Crystal, Space group, System, Functional, Remark, Bulk modulus [GPa], measured
cubic Ba₂CaWO₆, -, -, PBEsol, -, 125, -
TiMoSiC₃, #156, -, PET-OMat-S (machine-learned potential), -, 186, -
cubic Li₂S, -, -, PBEsol, -, 43, bulk modulus 52 GPa
TiCu4Cd, F-43m, on the lattice of ZrCu4Cd, MACE-MPA-0 (machine-learned potential), -, 83, -
Cu₂HgSnSeS₂Te, #8, -, PBEsol, -, 64, -
BaAg2P2, I4/mmm, -, PET-OMat-S (machine-learned potential), -, 62, -
RuAl5, P4/mmm, -, PET-OMat-S (machine-learned potential), -, 89, -
Hf₆SiGe₅, #5, -, SevenNet-l3i5 (machine-learned potential), -, 127, -
CsGaCdCl6, P312, -, r2SCAN, -, 19, -
Rb₂Cd₂SbBi, #99, using the Rb₂Cd₂AsBi cell parameters, PET-MAD-S 1.6 (machine-learned potential), -, 29, -
intermetallic TaPt₃, #59, using the TaAu₃ cell parameters, PBEsol, -, 167, -
Hf2ZrCo4Ge2Si2, Immm, -, PET-OMat-S (machine-learned potential), -, 171, -
ordered Mo₂Si₀.₅Ge₀.₅, #26, -, r2SCAN, -, 217, -
intermetallic YCo₂Zn, #51, -, SevenNet-0 (machine-learned potential), -, 77, -
hafnium aluminum gallium nitride (Hf₆AlGaN), #156, using the Hf₆InGaN cell parameters, PBEsol, -, 119, -
Ca₂LaPt₂PdSn₃, #38, -, PBEsol, -, 90, -
SrGeH6, Fm-3m, -, r2SCAN, -, 28, -
MgZnSe2, I-42d, -, MACE-MPA-0 (machine-learned potential), -, 50, -
Zn2RhAl3, R-3m, at 10 GPa, PET-OMat-S (machine-learned potential), -, 142, -
intermetallic Pt₇Co, #139, -, r2SCAN, not the ground state, 258, -
intermetallic Hf₃Ru₄Al, #166, -, r2SCAN, -, 212, -
CdHgSSe, #119, -, LDA, -, 62, -
calcium lanthanum cobalt germanide (CaLaCo₄Ge₄), #123, -, PBEsol, -, 116, -
intermetallic LuPd₃Au, #1, "P1 ordered phase, 44% dissimilar pairs", PET-OMAD-S (machine-learned potential), -, 144, -